| crystal | system | functional | remark | result |
|---|---|---|---|---|
| amorphous In-Ga-Zn oxide (In:Ga:Zn = 1:1:2) | O atom (bonded to 2 In and 1 Ga; 4.00 Å from the defect) at an O vacancy holding one H (charge +1; as H on metal; the missing O was bonded to 1 In and 2 Zn; nearest metals Zn at 1.8 Å, In at 2.0 Å, Zn at 2.8 Å, Zn at 2.9 Å and Zn at 3.0 Å) | HSE06 on r2SCAN geometries | such values missed their lab check; a learned potential made the glass | quadrupole coupling C_Q of ¹⁷O 5.46 MHz |
| amorphous In-Ga-Zn oxide (In:Ga:Zn = 10:1:1) | O atom (bonded to 4 In; to 3 In without the defect; 2.41 Å from the defect) at interstitial H (charge -1; as H on metal; nearest metals In at 1.9 Å, In at 2.2 Å, In at 2.6 Å, In at 3.2 Å and In at 3.3 Å) | LAK on r2SCAN geometries | such values missed their lab check; a learned potential made the glass; usually not the lowest form at this charge | quadrupole coupling C_Q of ¹⁷O 2.15 MHz |
| underdense amorphous InGaZnO$_{4}$ of density 4.75 g/cm³ | O atom (bonded to 1 In, 1 Ga and 1 Zn at 1.84 to 2.12 Å), defect-free, quenched sample 4 | HSE06 on r2SCAN geometries | such values missed their lab check; a learned potential made the glass | quadrupole coupling C_Q of ¹⁷O 4.59 MHz |
| amorphous In-Ga-Zn oxide (In:Ga:Zn = 2:3:1) | O atom (bonded to 2 In and 1 Ga; 3.96 Å from the defect) at an O vacancy (charge +2; the missing O was bonded to 1 In and 2 Ga; nearest metals In at 2.2 Å, Ga at 2.2 Å, Ga at 2.3 Å, In at 3.4 Å and Zn at 3.4 Å) | DFT-r2SCAN | such values missed their lab check; a learned potential made the glass | quadrupole coupling C_Q of ¹⁷O 4.62 MHz; field-gradient asymmetry η 0.41 |
| indium zinc oxide (amorphous, 1 In per 1 Zn) | O atom (bonded to 4 In; 2.49 Å from the defect) at an O vacancy holding two H (charge 0; as two H on metals; the missing O was bonded to 4 In; nearest metals In at 2.1 Å, In at 2.2 Å, In at 2.2 Å, In at 2.3 Å and Zn at 3.5 Å) | LAK on r2SCAN geometries | such values missed their lab check; a learned potential made the glass | quadrupole coupling C_Q of ¹⁷O -1.23 MHz |
| amorphous In-Ga-Zn-O (In:Ga:Zn = 2:2:1) | O atom (bonded to 2 In, 1 Ga and 1 Zn at 1.97 to 2.21 Å), defect-free, quenched sample 3 | HSE06 on r2SCAN geometries | such values missed their lab check; a learned potential made the glass | quadrupole coupling C_Q of ¹⁷O 1.84 MHz |
| amorphous Ga2O3 | O atom (bonded to 3 Ga; to 4 Ga without the defect; 3.61 Å from the defect) at interstitial H (charge +1; as a hydroxyl; nearest metals Ga at 2.4 Å, Ga at 2.6 Å, Ga at 2.6 Å, Ga at 3.1 Å and Ga at 3.4 Å) | DFT-r2SCAN | such values missed their lab check; a learned potential made the glass; includes a lasting rearrangement of the glass | quadrupole coupling C_Q of ¹⁷O 5.72 MHz; field-gradient asymmetry η 0.44 |
| amorphous In-Ga-Zn-O (In:Ga:Zn = 5:1:6) | O atom (bonded to 1 In, 1 Ga and 2 Zn; 3.45 Å from the defect) at interstitial H (charge -1; as a hydroxyl; nearest metals Zn at 2.4 Å, Zn at 2.5 Å, In at 2.7 Å, Zn at 2.9 Å and Zn at 3.3 Å) | HSE06 on r2SCAN geometries | such values missed their lab check; a learned potential made the glass; it may ionize in a larger cell; metals trap two of the electrons, and in HSE06 such forms are almost never as stable as charge +1; the sign means little, as η is near 1 | quadrupole coupling C_Q of ¹⁷O -1.71 MHz |
| amorphous In-Ga-Zn-O (In:Ga:Zn = 1:2:1) | O atom (bonded to 1 In and 2 Ga; 3.53 Å from the defect) at interstitial H (charge +1; as a hydroxyl; nearest metals Ga at 2.4 Å, Zn at 2.7 Å, In at 2.7 Å, Ga at 2.8 Å and In at 3.0 Å) | LAK on r2SCAN geometries | such values missed their lab check; a learned potential made the glass | quadrupole coupling C_Q of ¹⁷O 5.39 MHz |
| indium zinc oxide (amorphous, 5 In per 1 Zn) | O atom (bonded to 4 In; 3.13 Å from the defect) at an O vacancy holding one H (charge +1; as H on metal; the missing O was bonded to 4 In and 1 Zn; nearest metals Zn at 1.9 Å, In at 2.4 Å, In at 2.6 Å, In at 2.8 Å and In at 2.8 Å) | DFT-r2SCAN | such values missed their lab check; a learned potential made the glass | quadrupole coupling C_Q of ¹⁷O 1.36 MHz; field-gradient asymmetry η 0.71 |
| gallium zinc oxide (amorphous, 5 Ga per 1 Zn) | O atom (of a hydroxyl; neighbours Ga at 1.86 Å (which has 4 O), Ga at 1.90 Å (5 O); H at 0.983 Å; 0.98 Å from the defect) at interstitial H (charge +1; as a hydroxyl; nearest metals Ga at 2.4 Å, Ga at 2.6 Å, Ga at 2.6 Å, Ga at 2.8 Å and Ga at 3.4 Å) | LAK on r2SCAN geometries | such values missed their lab check; a learned potential made the glass; includes a lasting rearrangement of the glass | quadrupole coupling C_Q of ¹⁷O 7.67 MHz; field-gradient asymmetry η 0.57 |
| amorphous In-Ga-Zn oxide (In:Ga:Zn = 1:3:2) | O atom (bonded to 2 In, 1 Ga and 1 Zn; to 2 In and 1 Ga without the defect; 3.23 Å from the defect) at interstitial H (charge -1; as a hydroxyl; nearest metals Zn at 2.4 Å, In at 2.7 Å, Ga at 2.7 Å, Zn at 2.7 Å and In at 2.8 Å) | LAK on r2SCAN geometries | such values missed their lab check; a learned potential made the glass; metals trap two of the electrons, and in HSE06 such forms are almost never as stable as charge +1; includes a lasting rearrangement of the glass | quadrupole coupling C_Q of ¹⁷O 3.39 MHz |